| crystal | symmetry | functional | remark | result |
|---|---|---|---|---|
| palladium(II) fluoride (PdF2) | I41/amd | DFT-r2SCAN | - | maximum magnetic moment on an individual atom 1.32 Bohr magnetons; magnetization 0.00 T; ferromagnetic stabilization energy relative to the lowest competing magnetic order -161 meV per magnetic atom |
| NaFe2O2N | P21 | DFT-r2SCAN | - | maximum magnetic moment on an individual atom 3.40 Bohr magnetons; magnetization 0.00 T; ferromagnetic stabilization energy relative to the lowest competing magnetic order -618 meV per magnetic atom |
| La2MnTiO6 | P21/c | r2SCAN+U | - | maximum magnetic moment on an individual atom 4.18 Bohr magnetons; magnetization 0.00 T; ferromagnetic stabilization energy relative to the lowest competing magnetic order -3 meV per magnetic atom |
| Na2AlCrO4 | P2/m | r2SCAN+U | - | maximum magnetic moment on an individual atom 2.44 Bohr magnetons; magnetization 0.00 T; ferromagnetic stabilization energy relative to the lowest competing magnetic order -20 meV per magnetic atom |
| Mn1 Rb1 Se2 | I-4m2 | DFT-r2SCAN | - | maximum magnetic moment on an individual atom 3.94 Bohr magnetons; magnetization 0.41 T; magnitude of the spin polarisation P at the Fermi energy 100 %; ferromagnetic stabilization energy relative to the lowest competing magnetic order 34 meV per magnetic atom |
| fluorite-type chromium dihydride | - | DFT-PBE | - | maximum magnetic moment on an individual atom 1.18 Bohr magnetons; magnetization 0.00 T; magnitude of the spin polarisation P at the Fermi energy 0.0 %; ferromagnetic stabilization energy relative to the lowest competing magnetic order -68 meV per magnetic atom |
| CsCrBr3 | C2/c | r2SCAN+U | - | maximum magnetic moment on an individual atom 3.57 Bohr magnetons; magnetization 0.00 T; ferromagnetic stabilization energy relative to the lowest competing magnetic order -22 meV per magnetic atom |
| Ge2 Lu1 Mn4 | P42/mnm | DFT-r2SCAN | - | maximum magnetic moment on an individual atom 3.55 Bohr magnetons; magnetization 0.00 T; magnitude of the spin polarisation P at the Fermi energy 0.0 %; ferromagnetic stabilization energy relative to the lowest competing magnetic order -217 meV per magnetic atom |
| Ag1 Cs1 F6 Fe1 | C2/c | r2SCAN+U | - | maximum magnetic moment on an individual atom 4.02 Bohr magnetons; magnetization 0.00 T; ferromagnetic stabilization energy relative to the lowest competing magnetic order -98 meV per magnetic atom |
| SrEu2HgSe4 | Cmmm | r2SCAN+rVV10 | the magnetic order is undecided | maximum magnetic moment on an individual atom 6.77 Bohr magnetons; magnetization 0.72 T; magnitude of the spin polarisation P at the Fermi energy 82 %; ferromagnetic stabilization energy relative to the lowest competing magnetic order 0.0 meV per magnetic atom |
| Bi5 Ce3 Ti1 | P63/mcm | r2SCAN+rVV10 | the magnetic order is undecided | maximum magnetic moment on an individual atom 1.01 Bohr magnetons; magnetization 0.14 T; magnitude of the spin polarisation P at the Fermi energy 42 %; ferromagnetic stabilization energy relative to the lowest competing magnetic order 1 meV per magnetic atom |
| Co2 Mn3 O8 | Pmn21 | DFT-r2SCAN | the magnetic order is undecided | maximum magnetic moment on an individual atom 2.49 Bohr magnetons; magnetization 0.27 T; ferromagnetic stabilization energy relative to the lowest competing magnetic order -93 meV per magnetic atom |